DFT results

With DFT (r2SCAN), we obtain for GeMg₃Pt₅ (P4/nmm, No. 129) a formation energy per atom of -0.7 eV per atom.